compound  space group  system  theory  remark  result  observed
MgInCl3  Pm-3m  neutral Cl-on-In antisite, 40-atom cell, from the pure elements  LDA  doubtful: it includes the strain energy of another functional's geometry  defect formation energy 3.3 eV  -
(100)-oriented ordered Mg$_{0.4}$Cd$_{0.6}$Te surface  I$\bar{4}$m2  4.6 Å thick layer  PBEsol+D3(BJ)  doubtful: it includes the strain energy of another functional's geometry  specific surface energy 0.5 J/m^2  -
Sn$_{7}$Y$_{3}$  Cmmm  neutral tin vacancy defect (site 2 of 4), 30-atom supercell  r2SCAN+D3(BJ)-ATM  -  density of electronic states g(E) within roughly 0.4 eV on either side of the Fermi level 0.419 states/eV per atom  -
copper aluminum diselenide  P4$_{2}$/m  -  r2SCAN  -  a-axis length 5.856 Å; length of lattice vector c 6.155 Å; calculated density 3.910 g/cm3; average nearest-neighbor distance 2.306 Å; minimum atomic pair distance r$_{min}$ 2.268 Å  CuAlSe2 (chalcopyrite, I-42d): density 4.7 g/cm³
Fe4Co4Ni5  I4/m  -  PBEsol+DMFT  -  largest long-lived d-shell local moment in the paramagnetic state 2.104 Bohr magnetons; maximum equal-time d-shell moment 2.515 Bohr magnetons  -
Ni$_{7}$TaAs$_{2}$  I4/mmm  -  PBEsol+DMFT  -  largest long-lived d-shell local moment in the paramagnetic state 0.107 Bohr magnetons; maximum equal-time d-shell moment 1.036 Bohr magnetons  -
Zn$_{3}$Ni$_{2}$IrZr$_{3}$  P$\bar{6}$2m  cobalt substitutional on nickel, 1 in every 6 substituted  r2SCAN+rVV10  -  density of electronic states g(E) within roughly 0.4 eV on either side of the Fermi level 0.663 states/eV per atom  -
Zn$_{5}$CdS$_{4}$Te$_{2}$  P3m1  arsenic substitutional on sulfur (site 4 of 4), 1 in every 16 substituted  AM05  -  calculated widest DOS gap near the Fermi level E$_{F}$ 0.738 eV; calculated HOMO-LUMO energy gap ΔE$_{HL}$ 0.000 eV  -
YSrBS$_{4}$  P2$_{1}$/m  neutral boron vacancy defect, 28-atom supercell  PBE0  doubtful: the moment doesn't fit the electron count, so bands are partly filled on this k-mesh  calculated widest DOS gap near the Fermi level E$_{F}$ 2.515 eV; calculated HOMO-LUMO energy gap ΔE$_{HL}$ 0.000 eV; total spin moment per cell 0.750 Bohr magnetons; highest spin moment of any atom 0.301 Bohr magnetons  -
rhombohedral Al4C3  R-3m  W substituting for Al (4-fold site), 1 in 28  LDA  -  total spin moment per cell 0.997 Bohr magnetons; highest spin moment of any atom 0.414 Bohr magnetons  -
Bi$_{2}$Ba$_{2}$S$_{5}$  C2/m  -  PBEsol  -  modulus of rigidity (Hill average) 19.23 GPa; isotropic Young's modulus in the Voigt–Reuss–Hill (VRH) scheme 51.36 GPa; ν$_{H}$ 0.336; longitudinal wave velocity of the polycrystalline aggregate 3.807 km/s; transverse elastic wave velocity in the polycrystal 1.894 km/s  -
WMoPbK$_{2}$O$_{8}$  R3m  -  r2SCAN+rVV10  doubtful: it includes the strain energy of another functional's geometry  K$_{2}$PbMo$_{2}$O$_{8}$–K$_{2}$PbW$_{2}$O$_{8}$ mixing energy (R$\bar{3}$m endmembers as reference) 0.113 meV/atom  -
NbRhNi2  Pmmn  -  r2SCAN+rVV10  -  average volume per atom 13 Å3/atom  -
Ni$_{7}$Fe  P4/mmm  -  r2SCAN  -  density of electronic states g(E) within roughly 0.4 eV on either side of the Fermi level 0.943 states/eV per atom; spin polarisation in the vicinity of the Fermi level -69.91 %; highest spin moment of any atom 3.157 Bohr magnetons  -
(110)-oriented RbSb$_{2}$ surface  C2/m  4.0 Å thick layer  mBEEF  doubtful: it includes the strain energy of another functional's geometry  specific surface energy 0.3 J/m^2  -
SrSi$_{7}$P$_{10}$  P1  -  PBEsol  -  modulus of rigidity (Hill average) 33.46 GPa; isotropic Young's modulus in the Voigt–Reuss–Hill (VRH) scheme 83.50 GPa; ν$_{H}$ 0.248  -